DFT results

## GaAl5As3Sb3 in P3m1, Se substituting for As (next to 3 Al and 1 Ga), 1 in 12
DFT (PBEsol) results
remark: doubtful
substitutional energy: 0.0 eV

## minium (Pb3O4), Ge at the Pb position (6-fold site), 1 out of 12
SevenNet-0 (machine-learned potential) results
substitutional energy: -2.1 eV

## barium niobium oxide Ba2Nb5O9 in P4/mmm, W at the Nb position (5-fold site), 1 out of 10
r2SCAN meta-GGA results
substitutional energy: 2.1 eV

## chalcopyrite ZnSiAs2, Co at the Zn position, 1 out of 8
MACE-MPA-0 (machine-learned potential) results
substitutional energy: 1.1 eV

## NaBC in P63/mmc, Si substituting for B, 1 in 18
HSE06 hybrid DFT results
remark: doubtful: it includes the strain energy of another functional's geometry
substitutional energy: 2.2 eV

## Cd2MgSTe2 in P3m1, vanadium at the Cd position (next to 3 S and 1 Te), 1 out of 8
DFT-LDA results
remark: doubtful: it includes the strain energy of another functional's geometry
substitutional energy: 1.5 eV

## ordered In0.875Ga0.125As0.75Sb0.25 in Pm, Pb at the In position (site 6 of 7), 1 out of 14
DFT (PBEsol) results
substitutional energy: 1.0 eV

## magnesium beryllium rhodium boride Mg2BeRh5B2 in P4/mbm, Ga at the B position, 1 out of 8
DFT (PBEsol) results
substitutional energy: 1.6 eV

## calcium nickel indium antimonide Ca2Ni4InSb3 in C222, Ba at the Ca position, 1 out of 6
SevenNet-l3i5 (machine-learned potential) results
substitutional energy: 0.0 eV

## Al2GaBP4 in Amm2, Si at the Al position, 1 out of 8
OFR2 results
remark: doubtful: it includes the strain energy of another functional's geometry
substitutional energy: 1.4 eV

## TiV8Mo3 in P3m1, Ta substituting for V (site 1 of 4), 1 in 24
DFT (PBEsol) results
substitutional energy: 0.6 eV

## zirconium zinc nitride Zr2ZnN in R-3m, Sn at the Zr position, 1 out of 14
r²SCAN+rVV10 results
substitutional energy: 1.8 eV

## Zn3BPO7 in Cm, S at the O position (site 1 of 9), 1 out of 28
r2SCAN meta-GGA results
substitutional energy: 3.1 eV

## Na3Ba3SbBi2 in P31m, Lu at the Ba position, 1 out of 9
r2SCAN meta-GGA results
substitutional energy: 2.0 eV

## SrY3Zn4 intermetallic in P4/mmm, Ba at the Sr position, 1 out of 4
r2SCAN meta-GGA results
substitutional energy: 0.5 eV

## ordered MgZr0.5Ti0.5N2 in P2/m, Si at the N position (next to 3 Mg, 1 Ti and 2 Zr), 1 out of 16
PET-OMat-S (machine-learned potential) results
substitutional energy: 6.6 eV

## Mo5Ge3C in P63/mcm, Pb substituting for Mo (8-fold site), 1 in 20
HSE06 hybrid DFT results
substitutional energy: 4.2 eV

## BaPtCu intermetallic in P-6m2, Ga at the Pt position, 1 out of 8
r2SCAN meta-GGA results
remark: doubtful
substitutional energy: 0.8 eV

## potassium copper sulfide KCuS in Pnma, Te at the S position, 1 out of 8
PET-OMat-S (machine-learned potential) results
substitutional energy: 0.8 eV

## magnesium titanium tantalum oxide MgTiTa2O8 in C2, Bi at the Ti position, 1 out of 4
TM results
remark: doubtful: it includes the strain energy of another functional's geometry
substitutional energy: 7.3 eV

## niobium nickel antimonide Nb3Ni5Sb5 in P1, Mn at the Nb position (site 1 of 2), 1 out of 6
r²SCAN+rVV10 results
substitutional energy: 1.3 eV

## TaAlB in C2/c, Cl substituting for B, 1 in 10
DFT (PBEsol) results
substitutional energy: 5.5 eV

## ordered SnS1.5Se0.25Te0.25 in P3m1, Ta at the Sn position (site 4 of 4), 1 out of 16
HSE06+D3(BJ) results
substitutional energy: -1.1 eV

## ordered Sn0.5Ge0.5 in P-4m2, Si at the Sn position (site 1 of 2), 1 out of 16
DFT-LDA results
substitutional energy: 0.1 eV